Computed values

| crystal | symmetry | case | theory | lowest zone-centre optic mode frequency (negative when imaginary) [cm⁻¹] |
|---|---|---|---|---|
| P2PbSi | P3m1 | external pressure of 8 GPa | PBE+D3(BJ) | -35.69 |
| Bi4MgZn5 | P-42m | - | PET-OMat-S (machine-learned potential) | -37.03 |
| AlB2 (aluminum diboride) | P6/mmm | +2.25% biaxial strain parallel to (10-10) | DFT-PBEsol | 250.7 |
| GaInSeTe | R3m | -1.5% biaxial strain parallel to (0001) | DFT (LDA) | 41.89 |
| LuAlO3 | R3m | - | MACE-MPA-0 (machine-learned potential) | 166.3 |
| AgAlSSe | R3m | -3% biaxial strain parallel to (0001) | DFT-PBEsol | 33.42 |
| MgCdZn2O4 | Amm2 | +1.6% uniaxial strain along [010] | DFT-PBEsol | 47.08 |
| K2S (potassium sulphide) | Fm-3m | - | PBE+D3(BJ) | 130.6 |